DFT results

## tetragonal SnCuO$_{2}$ (space group P4mm), antimony incorporated on the copper sublattice (SbCu), site fraction 1/8
rVV10 results
substitution energy: -1.96 eV

## monoclinic ordered Mg$_{0.4}$Cd$_{0.6}$Te (space group Cm), gallium incorporated on the cadmium sublattice (GaCd) (site 2 of 3), site fraction 1/9
SevenNet-l3i5 (machine-learned potential) results
substitution energy: 0.45 eV

## InGaSSe, Pb substituting for In in a sheet, 1 in 9
MACE-MPA-0 (machine-learned potential) results
substitution energy: 1.06 eV

## rhombohedral LaY$_{2}$AlO$_{6}$ (space group R3), strontium incorporated on the yttrium sublattice (SrY) (site 1 of 2), site fraction 1/6
r2SCAN results
substitution energy: 4.58 eV

## trigonal Cd$_{2}$ZnS$_{3}$ (space group P3m1), indium incorporated on the zinc sublattice (InZn) (site 1 of 2), site fraction 1/6
PBE results
substitution energy: 0.99 eV

## W4Ge3Si5 (space group Amm2), As substituting for Ge (site 2 of 3), 1 in 6
PET-OMat-S (machine-learned potential) results
substitution energy: 0.39 eV

## Zr3Ta2C5 (space group C2/m), W substituting for Zr (site 2 of 2), 1 in 9
PET-MAD-S 1.6 (machine-learned potential) results
substitution energy: 2.73 eV

## Li2ZnSnSe4 (space group I-4), Fe substituting for Zn, 1 in 4
LDA results
remark: doubtful: it includes the strain energy of another functional's geometry
substitution energy: 1.51 eV